With PET-MAD-S 1.6 (machine-learned potential), we obtain for a Vac_{Y}× center in ordered YZn2Ga0.5Al1.5 [P-4m2, #115] (30-atom cell, μ_i = μ_i(pure element)) an energy of formation of 3.56 eV.
Calculations on GaAl4N2As3 [R3m] with DFT (r2SCAN) yield a calculated E_gap of 0.00 eV.
With hybrid DFT (HSE06), we obtain for a Ge_{Au}× center (site 2 of 3) in AgAu4La2Ge3 [P-4m2, #115] (30-atom cell, μ_i = μ_i(pure element)) (remark: doubtful: it includes the strain energy of another functional's geometry) an energy of formation of 0.84 eV.
Calculations on a Vac_{Ga}× center (site 1 of 3) in ordered Ga0.75Al0.25As0.25Sb0.75 [P1, #1] (32-atom cell, μ_i = μ_i(pure element)) with hybrid DFT (HSE06) (remark: doubtful: it includes the strain energy of another functional's geometry) yield an energy of formation of 3.28 eV.